Calculated properties

crystal  case  method  DOS near E$_F$ (about ±0.2 eV) [states/eV per atom]
V-phase Sc$_2$AlSi$_2$  (100)-oriented surface, 19.6 Å film  DFT (r2SCAN)  0.427